Simulation summary

In3AlSb4 (I-42m) was studied in r²SCAN's bands fitted to HSE06's (with spin-orbit coupling), where its band gap of the bands used, in HSE06 with spin-orbit coupling equals 0.64 eV.

Within r²SCAN's bands fitted to HSE06's (with spin-orbit coupling), ZnCN$_2$ (I$\bar{4}$2d) is found to have a band gap of the bands used, in HSE06 with spin-orbit coupling of 4.93 eV.